Calculated properties

[ωB97X-D3(BJ)] RhF6 + SiH3N(CH3)2 → Rh(N(CH3)2)F5 + SiH3F (ligand exchange, gas phase): Si-F distance (new bond in the second product) = 1.61 Å, Si-F Mayer bond order (new bond in the second product) = 1.06, Hirshfeld charge on the Si in the second product = 0.43 e
[HSE06 on r2SCAN geometries] amorphous In-Ga oxide (In:Ga = 2:1), Ga atom (bonded to 5 O; 2.49 Å from the defect) at interstitial H (charge +1; as a hydroxyl; nearest metals Ga at 2.5 Å, In at 2.7 Å, In at 2.8 Å, Ga at 3.1 Å and In at 3.1 Å) (remark: such values missed their lab check; a learned potential made the glass; includes a lasting rearrangement of the glass; the sign means little, as η is near 1): quadrupole coupling C_Q of ⁷¹Ga = -14.6 MHz
[ωB97X-D3(BJ)] vapor-phase SiCl2 insertion into a bond of SiH(CH3)3 producing CH3SiH(CH3)SiCl2CH3: Si-C distance (reacting bond in the first reactant) = 1.87 Å, Si-C Mayer bond order (reacting bond in the first reactant) = 1.11, Hirshfeld charge on the Si in the first reactant = 0.36 e
[G0W0@r2SCAN + r2SCAN+rVV10 relaxation energies] rhombohedral Bi2Te3 [R-3m], B substituting for Te, site 6c, coordination 3 Bi + 2 Te, d_mean = 3.36 Å (remark: spin-orbit coupling matters here, and is left out; an unsure finite-size correction; not converged with the cell's size; not checked against measurements): transition level above valence band (+5/+4) = 0.34 eV
[HSE06] α-Al2O3, Mo substituting for Al, charge -1, spin 1, about C3 symmetry, nucleus: Al with 6 O at 1.88 to 2.00 Å, 2.53 Å from the atom with the most spin: quadrupole coupling eQVzz/h of ²⁷Al = -0.56 MHz, net spin on the atom (in its Voronoi cell) = -0.006 electrons, net s spin on the atom (in its PAW sphere) = -0.002 electrons, net p spin on the atom (in its PAW sphere) = -0.002 electrons, net d spin on the atom (in its PAW sphere) = -0.001 electrons
[r2SCAN+rVV10//rev-vdW-DF2] reaction Mo(CH2CHCH2)Cp(CO)2* + H* → Mo(CH2CHCH2)(CO)2* + CpH* on Mo(111) (remark: the same calculation in rev-vdW-DF2 missed its lab check; the path may rise further; the barrier may be far too high, as the path may not begin at the reactant's lowest pose; only an estimate, as no saddle converged): activation barrier from the separately adsorbed reactants = 1.90 eV
[ωB97M-V//ωB97X-D3(BJ)] gas-phase dissociation Ge(hmds)(OH)⁻ → Ge(hmds) + OH⁻, hmds: bis(trimethylsilyl)amido (remark: not checked against measurements): dissociation energy at 0 K = 3.11 eV
[r2SCAN+rVV10] BPSG (Si28B6P4O75 model, Si:B:P = 14:3:2), reaction P-O + CH3OH → P-OCH3 + H-O of one molecule with one P-O bond, transition-state structure at a typical bond of length 1.57 Å, where the P under attack has 4 O neighbors and the departing O has 1 P and 1 Si, at 163° to the bond (remark: the glass is a bond-switching model; other bonds change too; the highest of 2 saddles; the H passes by way of another atom; a higher saddle may lie on the way): distance from the attacked P to the leaving O = 2.40 Å, distance from the attacked P to the molecule's O = 1.54 Å, distance from the molecule's O to the transferred H = 2.77 Å, distance from the leaving O to the transferred H = 1.69 Å